Calculated properties

Na2InSbIBr5 (space group P1) by HSE → calculated energy gap 2.3 eV
enargite-type Cu₃PS₄, (010) biaxial strain, ε∥ = -1.5%, ε⊥ = 0 by GGA-PBEsol (remark: without LO-TO splitting) → ω_max(Γ) 512 cm^-1 [measured: unstrained Cu3PS4 (Pmn21): highest zone-centre phonon = 539 cm⁻¹ (298 K, A' mode, IR and Raman)]
tetragonal Rb₄OBr₂ (space group I4/mmm, tetragonal) by optB86b-vdW → calculated lowest direct bandgap 0.505 eV
CrB-type YSi, ε_biax = +1.5% in the (100) plane by HSE → V/N 22 Å3/atom
trigonal HfZr₂Se₆ (space group P3̄1m, trigonal) by rev-vdW-DF2 → E_form -1.4 eV atom⁻¹
trigonal La₃In₂Al (space group P3̄m1, trigonal) by GGA-PBEsol → B0 55 GPa
orthorhombic CuAl₇ (space group Fmmm, orthorhombic), in the unit cell of AgAl₇ by GGA-PBEsol → bulk resistivity at room temperature 7 μΩ-cm
hexagonal FeGa₂Si (space group P6₃/mmc, hexagonal), ε_biax = -3.6% in the (0001) plane by vdW-DF3-opt1 → V/N 13 Å3/atom
monoclinic KSbS₂ (space group C2/c, monoclinic), ε_[010] = +1.5%, uniaxial by GGA-PBEsol → V/N 29 Å3/atom
La4Se3SPo2 (space group Cm) by r²SCAN → mh* (harmonic average over directions) 0.453 mₑ, isotropic shear modulus μ (Hill approximation) 19.61 GPa, VRH Young's modulus 52.01 GPa, highest zone-center phonon frequency of the computed cell 231.2 cm^-1, ΔH_mix relative to La₂S₂Po (P3̄m1) and La₂Se₂Po (P3̄m1) 5.714 meV per atom, Poisson's ratio (Voigt–Reuss–Hill average) 0.326
tetragonal CoCuSn₄ (space group P4/mmm, tetragonal) by MACE-MPA-0 (machine-learned potential) → isotropic shear modulus μ (Hill approximation) 21.38 GPa, VRH Young's modulus 58.06 GPa, C11 102.3 GPa, C12 66.21 GPa, C13 42.43 GPa, C33 108.6 GPa
cubic Hf₂RuAu (space group Fm3̄m, cubic), in the unit cell of Hf₂RuCu by r²SCAN (remark: without LO-TO splitting) → ω_max(Γ) 161 cm^-1
cubic RbLuRuH₆ (space group F4̄3m, cubic) by PBEsol+SOC → mh* (harmonic average over directions) 3.547 mₑ
tetragonal TmSc₂O₄I (space group P4/mmm, tetragonal) by SevenNet-l3i5 (machine-learned potential) → C11 212.7 GPa, C12 91.43 GPa, C13 28.03 GPa, C33 96.65 GPa, C44 -7.57 GPa
trigonal Ta₂CN (space group P3m1, trigonal) by HSE → calculated energy gap 0.0 eV
hexagonal YAu₄Sn (space group P6/mmm, hexagonal) by GGA-PBEsol → C33 123.5 GPa, C44 12.16 GPa, Poisson's ratio (Voigt–Reuss–Hill average) 0.429, longitudinal sound velocity vl (polycrystalline) 3.084 km s⁻¹, aggregate shear-wave velocity VS 1.090 km s⁻¹, elastic Debye temperature θD 135.7 K